{"compound": "the insertion of BCl into H3C-SiH2CH3", "method": "CCSD(T) at the basis limit", "activation barrier for insertion [kJ/mol]": 93.78, "ΔrE [kJ/mol]": -240.13}
{"compound": "insertion of GeH2 into the H3Si–GeH3 bond", "method": "CCSD(T) at the basis limit", "activation barrier for insertion [kJ/mol]": 11.43, "ΔrE [kJ/mol]": -182.35, "singlet-triplet energy gap ΔEST of the attacker [kJ/mol]": 112.28}
{"compound": "insertion of GaCl into the H3Si–SiH3 bond", "method": "CCSD(T) at the basis limit", "activation barrier for insertion [kJ/mol]": 182.38, "ΔrE [kJ/mol]": -16.60, "singlet-triplet energy gap ΔEST of the attacker [kJ/mol]": 354.45}
{"compound": "insertion of AlF into the H3Si–SnH3 bond", "method": "CCSD(T) at the basis limit", "activation barrier for insertion [kJ/mol]": 102.12, "ΔrE [kJ/mol]": -66.81}
{"compound": "the insertion of B(OH) into H3Ge-OH", "method": "CCSD(T) at the basis limit", "activation barrier for insertion [kJ/mol]": 22.38, "ΔrE [kJ/mol]": -321.09}
{"compound": "the insertion of SiCl2 into H3Si-SiH3", "method": "CCSD(T) at the basis limit", "activation barrier for insertion [kJ/mol]": 77.99, "ΔrE [kJ/mol]": -140.01, "singlet-triplet energy gap ΔEST of the attacker [kJ/mol]": 229.32}
{"compound": "the insertion of BF into H3Si-SnH3", "method": "CCSD(T) at the basis limit", "activation barrier for insertion [kJ/mol]": 100.80, "ΔrE [kJ/mol]": -122.42}
{"compound": "insertion of Sb(NH2) into the H3Si–SiH3 bond", "method": "CCSD(T) at the basis limit", "activation barrier for insertion [kJ/mol]": 4.31, "ΔrE [kJ/mol]": -180.54, "singlet-triplet energy gap ΔEST of the attacker [kJ/mol]": -42.27}
{"compound": "the insertion of SnHCl into H3Si-PH2", "method": "ωB97M-V (PySCF)", "activation barrier for insertion [kJ/mol]": 93.98}